First-principles data

When the (11-20) surface of Ti2Se3 (R-3c) (12.5 Å film) is calculated with r²SCAN+D3(BJ)-ATM, the work function is 4.8 eV.
We ran hybrid DFT (HSE06) on a substitutional Be impurity at the Si site (4-fold site) in benitoite-type BaO₉Si₄ (1 in every 8 substituted) and found that its calculated widest gap near the Fermi level is 3.553 eV, its calculated gap between filled and empty levels is 1.732 eV, its net spin moment of the cell is 2 μB and its largest spin moment on one atom is 0.720 μB.
We ran SCAN+rVV10 on a neutral vacant Ge site (next to 8 Ti and 2 W) in Ge₃Ti₄W (C2/c, no. 15) (supercell size: 32 atoms) and found that its density of states within about 0.4 eV of the Fermi level is 0.798 states/eV per atom.
When CdO₄Rb₂Zn₂ (C2/m, no. 12) is calculated with DFT (PBEsol), the volume is 16 Å³ per atom.
When a (100) slab of Ge₂MnRhSr (roughly 8 Å in thickness, outermost Mn sites occupied by Ti) is calculated with hybrid DFT (HSE06) (remark: doubtful), the work function is 3.8 eV.
When L12 MnPd₃(111) (Pm-3m, no. 221) (4.4 Å thick layer) is calculated with hybrid DFT (HSE06), the net moment is 1.3 μB per atom.
We ran DFT (PBEsol) on Fe₇Mn(010) (Cmmm, no. 65) (7.9 Å thick layer) and found that its density of states within about 0.2 eV of the Fermi level is 1.247 states/eV per atom, its spin polarisation near the Fermi level is 22.04 % and its largest spin moment on one atom is 2.485 μB.
When a (110) slab of Al₂Ni₂PtRu (roughly 8 Å in thickness, outermost Al sites occupied by Ag) is calculated with DFT (PBEsol), the net moment is 0.1 μB per atom.
When a (100) slab of AuCaGa₂Pd (thickness ≈ 8 Å, indices referred to the ordered cell) is calculated with vdW-DF3-opt1, the calculated band gap is 0.0 eV.
When Mo₉W₂(100) (C2/m, no. 12) (9.6 Å thick layer) is calculated with SOGGA (remark: doubtful: it includes the strain energy of another functional's geometry), the surface energy is 3.6 J/m².
We ran DFT (PBEsol) on Al₅AsInN₅ (Cm, no. 8) and found that its mean electron mass is 0.22 electron masses.
When half-Heusler RuSbV (F-43m, no. 216) is calculated with DFT (r2SCAN), the volume is 18 Å³ per atom.
We ran r²SCAN+rVV10 on the (010) surface of Sc7Ge2Te2 (Imm2) (13.7 Å film) and found that its surface energy is 1.6 J/m².
When ordered Rb₂S₀.₅Se₀.₅(11-20) (R-3m, no. 166) (11.0 Å thick layer) is calculated with hybrid DFT (HSE06), the electron affinity is 1.4 eV.
We ran SevenNet-l3i5 (machine-learned potential) on a substitutional Rh impurity at the Co site in D019 Co₃Mo (1 in every 18 substituted) and found that its substitution energy is 0.0 eV.
We ran MACE-MPA-0 (machine-learned potential) on a neutral Hf interstitial in Hf₃Se₈Ta (P-3m1, no. 164) (36-atom cell, μi = μi(pure element)) (remark: doubtful: it includes the strain energy of another functional's geometry) and found that its defect formation energy is -1.6 eV.
We ran v2-sregTM on a neutral F vacancy (4-fold site) in CsCOF3 (P21/c) (24-atom cell) and found that its calculated gap between filled and empty levels is 1.782 eV.
When Zr6NO (P-31c) is calculated with DFT (r2SCAN), the lattice constant a is 5.660 Å and the lattice constant c is 10.46 Å.
When Ca₂Sb₂Sn (C2/m, no. 12) is calculated with DFT (PBEsol), the volume is 29 Å³ per atom.
When Mo₃Se₈Ta (Pm, no. 6) is calculated with BEEF-vdW, the density of states within about 0.4 eV of the Fermi level is 0.341 states/eV per atom.
When a neutral vacant Au site in Au₂InY₂ (P4/mbm, no. 127) (supercell size: 30 atoms) is calculated with DFT (r2SCAN), the mean outward shift of the defect site's first shell of neighbours is -0.054 Å and the largest shift of a host atom is 0.121 Å.
We ran DFT (PBEsol) on Ag substituting for Mn in a sheet of Ca2MnI6 (1 in 4) and found that its work function is 5.9 eV.
When HgSe₆Sn₅(010) (C2/m, no. 12) (12.5 Å thick layer) is calculated with optPBE-vdW, the ionization potential is 4.6 eV.
We ran DFT (PBEsol) on BiGaO₃(010) (Pmc2₁, no. 26) (11.8 Å thick layer) and found that its surface energy is 1.0 J/m².
When In₅N₂P₂Sb (I-4m2, no. 119) is calculated with PET-OMAD-S (machine-learned potential), the elastic constant C44 is 32.80 GPa, the Poisson's ratio (Hill average) is 0.347, the longitudinal speed of sound in a polycrystal is 4.361 km/s, the transverse speed of sound in a polycrystal is 2.111 km/s and the elastic Debye temperature is 250.4 K.
We ran DFT (PBEsol) on a (10-11) slab of Ag₂Pd₇ (roughly 11 Å in thickness, corresponding to a {311} face of the cubic parent) and found that its lattice constant a is 4.776 Å, its lattice constant b is 8.324 Å, its mean distance to the nearest neighbour is 2.692 Å and its height between the outermost atoms is 9.506 Å.
We ran DFT (r2SCAN) on a neutral Al antisite on the Mg site (next to 4 Al, 9 Mg and 1 Sr) in Al₅Mg₇Sr (Cm, no. 8) (26-atom cell, μi = μi(pure element)) and found that its defect formation energy is 0.2 eV.
We ran PET-OMat-S (machine-learned potential) on FeN₂Sr (P2₁/c, no. 14) and found that its bulk modulus is 89 GPa.
When zinc orthogermanate (Zn₂GeO₄) (I-42d, no. 122) is calculated with DD-PBE0, the calculated band gap is 4.6 eV. Measurements on Zn2GeO4 (R-3) find a band gap of 4.9 eV (300 K).
When BaIn (Cmcm, no. 63) is calculated with DFT (r2SCAN), the lattice constant a is 8.248 Å, the lattice constant b is 12.69 Å, the lattice constant c is 5.567 Å, the density is 5.749 g/cm³, the mean distance to the nearest neighbour is 3.401 Å and the shortest distance between two atoms is 3.272 Å.
When MnFeCoPd (P4mm) is calculated with DFT (r2SCAN) (remark: doubtful: it relaxed to a cell whose proportions differ from the given one's by over 8%), the bulk modulus is 150 GPa.
When AuMgPdZn (F-43m, no. 216) is calculated with DFT (PBEsol), the density of states within about 0.2 eV of the Fermi level is 0.312 states/eV per atom, the mean Fermi velocity is 11.13 10⁵ m/s, the shear modulus (Hill average) is 22.91 GPa, the Young's modulus (Hill average) is 64.78 GPa, the elastic constant C11 is 127.4 GPa and the elastic constant C12 is 124.3 GPa.